DFT results

Calculations on the PtTe2(0001)/cubic GeTe(111) contact with r2SCAN+rVV10 with HSE06 band edges (remark: this method failed a lab check: a barrier's change between two metals on one substrate) yield an electron barrier of 0.327 eV and a hole barrier of -0.0452 eV.
With r2SCAN+rVV10 with HSE06 band edges, we obtain for the Pd(100)/InGaN2(010) [wurtzite (10-10)] contact, coincidence cell 2 (remark: this method failed a lab check: a barrier's change between two metals on one substrate) an electron barrier of 0.521 eV and a hole barrier of 1.07 eV.
Calculations on the ScAs(100)/HgF2(100) contact with r2SCAN+rVV10 with HSE06 band edges (remark: this method failed a lab check: a barrier's change between two metals on one substrate) yield an electron barrier of 0.0951 eV and a hole barrier of 2.39 eV.
Calculations on the PaAs(100)/RbPrSe2(10-14) contact with r2SCAN+rVV10 with HSE06 band edges (remark: this method failed a lab check: a barrier's change between two metals on one substrate; 4f levels left out) yield an electron barrier of 0.393 eV and a hole barrier of 2.12 eV.
With r2SCAN+rVV10 with HSE06 band edges, we obtain for RuAl(110) on LaAlO3(11−20) (rhombohedral perovskite structure) an electron barrier of 1.51 eV.
Calculations on Pnnm CuSe2(010) on Fm-3m CaF2(111) with r2SCAN+rVV10 with HSE06 band edges (remark: this method failed a lab check: a barrier's change between two metals on one substrate) yield an electron barrier of 4.98 eV and a hole barrier of 4.52 eV.
In experiments on Pd on CdS, the Schottky barrier for electrons is 0.62 eV (300 K, n-type, highest reported value). Calculations on the Pd/CdS(10-10) interface with r2SCAN with HSE06 band edges (remark: this method failed a lab check: a barrier's change between two contacts on one III–V crystal; this method failed a lab check: a barrier's change between two nitrides or other such compounds on Si or Ge) yield an electron barrier of 0.475 eV and a hole barrier of 1.69 eV.
With r2SCAN+rVV10 with HSE06 band edges, we obtain for the β-W(110)/Ca3SnO(110) contact (remark: this method failed a lab check: a barrier's change between two metals on one substrate) an electron barrier of 0.343 eV and a hole barrier of -0.102 eV.
Calculations on the LiCl(001) (rock salt structure)/Sc(0001) interface with r2SCAN+rVV10 with HSE06 band edges yield an electron barrier of 2.49 eV.
In the lab, Au on AlAs shows a Schottky barrier for electrons of 1.2 eV (298 K, vacuum-cleaved surface, photoresponse) and a Schottky barrier for holes of 0.96 eV (p-type). With r2SCAN+rVV10 with HSE06 band edges, we obtain for the Au(110)/AlAs(110) contact (remark: this method failed a lab check: a barrier's change between two metals on one substrate) an electron barrier of 1.07 eV and a hole barrier of 0.906 eV.
Calculations on Fm-3m LaTe(100) on P-4m2 InGaAs2(100) [zincblende (110)] with r2SCAN+rVV10 with HSE06 band edges (remark: this method failed a lab check: a barrier's change between two metals on one substrate) yield an electron barrier of 0.170 eV and a hole barrier of 0.389 eV.
With r2SCAN+rVV10 with HSE06 band edges, we obtain for the NaF(110) (rock salt structure)/Ir(001) interface an electron barrier of 3.90 eV.
Calculations on the MoSi2(001)/AgGaS2(110) contact with r2SCAN+rVV10 with HSE06 band edges (remark: this method failed a lab check: a barrier's change between two metals on one substrate) yield an electron barrier of 0.692 eV and a hole barrier of 1.58 eV.
With r2SCAN+rVV10 with HSE06 band edges, we obtain for the Ti2AlC(0001)/CaCd2P2(10-11) contact (remark: this method failed a lab check: a barrier's change between two metals on one substrate) an electron barrier of 0.706 eV and a hole barrier of 0.912 eV.
Calculations on I4/mmm In(101) on Pnma LaScO3(001) with r2SCAN+rVV10 with HSE06 band edges (remark: this method failed a lab check: a barrier's change between two metals on one substrate) yield an electron barrier of 2.22 eV and a hole barrier of 3.62 eV.
With r2SCAN+rVV10 with HSE06 band edges, we obtain for the Au(110)/Sr2Si(010) contact, coincidence cell 2 (remark: this method failed a lab check: a barrier's change between two metals on one substrate) an electron barrier of 0.429 eV and a hole barrier of 0.363 eV.
Calculations on R-3m Bi(01-12) on F-43m AgI(110), fit 3 with r2SCAN+rVV10 with HSE06 band edges (remark: this method failed a lab check: a barrier's change between two metals on one substrate) yield an electron barrier of 1.13 eV and a hole barrier of 1.15 eV.
Calculations on P63/mmc C(0001) on P-3m1 SnSe2(0001) with r2SCAN+rVV10 with HSE06 band edges (remark: this method failed a lab check: a barrier's change between two metals on one substrate) yield an electron barrier of 0.206 eV and a hole barrier of 1.06 eV.
With r2SCAN+rVV10 with HSE06 band edges, we obtain for the Al(111)/Mg2GeO4(111) contact, coincidence cell 2 (remark: this method failed a lab check: a barrier's change between two metals on one substrate) an electron barrier of 2.15 eV and a hole barrier of 3.10 eV.
Calculations on the monoclinic MoO2(010)/AlP(110) contact with r2SCAN+rVV10 with HSE06 band edges (remark: this method failed a lab check: a barrier's change between two metals on one substrate) yield an electron barrier of 0.865 eV and a hole barrier of 1.40 eV.
Calculations on the Re(0001)/cubic HfO2(111) contact with r2SCAN+rVV10 with HSE06 band edges (remark: this method failed a lab check: a barrier's change between two metals on one substrate) yield an electron barrier of 1.79 eV and a hole barrier of 3.64 eV.
Calculations on Pbcn V2C(110) on Fd-3m ZnAl2S4(110) with r2SCAN+rVV10 with HSE06 band edges (remark: this method failed a lab check: a barrier's change between two metals on one substrate) yield an electron barrier of 0.906 eV and a hole barrier of 2.51 eV.
Calculations on the FeAl6(001)/hexagonal MoS2(0001) contact with r2SCAN+rVV10 with HSE06 band edges (remark: this method failed a lab check: a barrier's change between two metals on one substrate) yield an electron barrier of 0.414 eV and a hole barrier of 1.03 eV.
With r2SCAN with hybrid band edges, we obtain for amorphous Hf0.8Ba0.2O1.1N0.47 on GaN (remark: a learned potential made the glass; this method failed a lab check: barrier for electrons) an electron barrier of 1.52 eV.
With r2SCAN+rVV10 with HSE06 band edges, we obtain for Fm-3m LaBi(100) on Cmce Ba5Sb4(100) (remark: this method failed a lab check: a barrier's change between two metals on one substrate) an electron barrier of 0.323 eV and a hole barrier of 0.391 eV.
Calculations on the Ta4AlC3(0001)/Bi2Al4O9(100) contact with r2SCAN+rVV10 with HSE06 band edges (remark: this method failed a lab check: a barrier's change between two metals on one substrate) yield an electron barrier of 2.25 eV and a hole barrier of 1.61 eV.
With r2SCAN+rVV10 with HSE06 band edges, we obtain for the AlB2-type YSi2(10-10)/BaSrTi2O6(110) [perovskite (100)] contact (remark: this method failed a lab check: a barrier's change between two metals on one substrate) an electron barrier of 0.265 eV and a hole barrier of 3.04 eV.
With r2SCAN+rVV10 with HSE06 band edges, we obtain for 1L HfS2 on a W(100) electrode (remark: the sheet didn't stay whole; this method failed a lab check: a barrier's change between two contacts, against spectra) an electron barrier of 0.409 eV and a hole barrier of 1.64 eV.
Calculations on the FeAl6(100)/YNiSb(110) contact with r2SCAN+rVV10 with HSE06 band edges (remark: this method failed a lab check: a barrier's change between two metals on one substrate) yield an electron barrier of 0.307 eV and a hole barrier of 0.0940 eV.
With r2SCAN+rVV10 with HSE06 band edges, we obtain for Pm-3m BaMoO3(100) on Pa-3 PtP2(100) (remark: this method failed a lab check: a barrier's change between two metals on one substrate) an electron barrier of 0.828 eV and a hole barrier of 0.929 eV.
With r2SCAN+rVV10 with HSE06 band edges, we obtain for the NaTaO3(120) (orthorhombic perovskite structure)/Ru(0001) interface an electron barrier of 0.622 eV.
With r2SCAN+rVV10 with HSE06 band edges, we obtain for Fm-3m Ni(100) on I4/mmm Sr2TiO4(001) (remark: this method failed a lab check: a barrier's change between two metals on one substrate) an electron barrier of 0.470 eV and a hole barrier of 3.06 eV.